Q: What does DFT (PBEsol) give for CaCdO6SeZn (R3) (on the lattice of CaZnCdTeO6)?
A: The median energy of the optical transitions is 7.533 eV.